Simulation summary

low-density amorphous structure of InGaZnO₄ at 5.53 grams per cubic centimetre, H atom (neighbours Ga at 1.61 Å (which has 4 O), Zn at 1.71 Å (4 O); nearest O at 2.35 and 2.68 Å) at interstitial H (charge -1; as H on metal; nearest metals Ga at 1.6 Å, Zn at 1.7 Å, Ga at 3.1 Å, Ga at 3.1 Å and Ga at 3.1 Å) / DFT-r2SCAN (remark: such values missed their lab check, which had only other elements; a learned potential made the glass; usually not the lowest form at this charge) / ²H C_Q: 0.084 MHz / ηQ: 0.27